{"compound": "polar Pca2₁ phase of HfO2 with 6.25 cat.% Ce", "system": "single-domain (111) epitaxial film at +1% in-plane biaxial strain, single Hf30Ce2O64 SQS, 1 ∥ long axis, 3 ∥ polarization defined relative to the fluorite phase", "method": "PBEsol", "remark": "not checked against measurements", "substrate-clamped piezoelectric constant d33,f in the out-of-plane direction [pm/V]": -1.78}